Within PET-OMAD-S (machine-learned potential), the calcium silver rhodium hydride CaAgRhH6 (space group F-43m, No. 216) is found to have a heat of formation of -0.4 eV atom⁻¹.